Compound & Space group & Theory & Conduction-band effective mass [m₀] \\
\hline
RhInBr6 & C2 & sX-LDA & 1.80 \\